Calculations on MnS (space group P63/mmc) (transition: Néel) with PBE force theorem, mean field yield a MFA Néel temperature from force-theorem Jij of 1244 K. Calculations on CsVF3 (space group P63/mmc) (transition: Néel) with PBE force theorem, mean field yield a MFA Néel temperature from force-theorem Jij of 657 K. Calculations on CrVWO6 (space group P42nm) (transition: Néel) with PBE force theorem, mean field yield a MFA Néel temperature from force-theorem Jij of 232 K. Calculations on Tl₂MnPdF₆ (space group P4/mmm) (transition: Néel) with PBE force theorem, mean field yield a MFA Néel temperature from force-theorem Jij of 680 K.